RbKPb2As2 (P3m1) was studied in DFT-PBEsol, where its c13 equals 14.28 GPa, its c33 equals 29.93 GPa, its c44 equals 13.32 GPa, its Hill-averaged Poisson ratio equals 0.258, its isotropic aggregate VP equals 2.668 km/s and its transverse sound velocity vt of the polycrystalline aggregate equals 1.523 km/s.

Within TM, SrHgAs (P-6m2) (fixed SrAuAs cell) is found to have a D(E) averaged from about 0.2 eV below to about 0.2 eV above EF of 0.532 states/eV per atom and an average vF of 5.451 10⁵ m/s.

Co4Mn3 (R-3m) was studied in SevenNet-l3i5 (machine-learned potential), where its incompressibility equals 318 GPa.

Within rVV10, C10H6S2 (P-1) (at 2 GPa) is found to have a min. optical phonon freq. at Γ (imag. as negative) of 46.91 1/cm.